DFT results

HfTi2N4 (Cmcm), gap: HSE06, wavelength: 193, period: 100, width: 30, height: 150 by an index that was given by hand (remark: with an index that was given by hand) -> wire-grid polarizer extinction ratio at 193 nm 24.4 dB, pass-axis transmittance of the wire grid at 193 nm 28 %, index of refraction of the film at 193 nm 1.87, k$_{film}$(193 nm) 1.74
Cu$_2$Ni$_3$Se$_8$ (C2/m) by Meep, on r²SCAN -> wire-grid polarizer extinction ratio at 193 nm 28.8 dB, pass-axis transmittance of the wire grid at 193 nm 29 %
brannerite-type MgV$_2$O$_6$ (C2/m) by Meep, on r²SCAN+U with the gap of HSE06 -> wire-grid polarizer extinction ratio at 193 nm 27.2 dB, pass-axis transmittance of the wire grid at 193 nm 32 %
Sb3TeSe2 (P-3m1) by Meep, on r²SCAN+D4 -> wire-grid polarizer extinction ratio at 193 nm 6.9 dB, pass-axis transmittance of the wire grid at 193 nm 21 %
Sc$_2$SiSe (R$\bar{3}$m) by Meep, on r²SCAN -> wire-grid polarizer extinction ratio at 193 nm 20.0 dB, pass-axis transmittance of the wire grid at 193 nm 28 %
Ge$_2$As$_2$Te$_5$ (P$\bar{3}$m1) by Meep, on r²SCAN+D4 with the gap of HSE06 -> wire-grid polarizer extinction ratio at 193 nm 9.2 dB, pass-axis transmittance of the wire grid at 193 nm 22 %
AcHg$_6$ (P4/mmm) by Meep, on r²SCAN -> wire-grid polarizer extinction ratio at 193 nm 4.7 dB, pass-axis transmittance of the wire grid at 193 nm 18 %
Sc$_3$ZrO (Cm) by Meep, on r²SCAN -> wire-grid polarizer extinction ratio at 193 nm 13.8 dB, pass-axis transmittance of the wire grid at 193 nm 25 %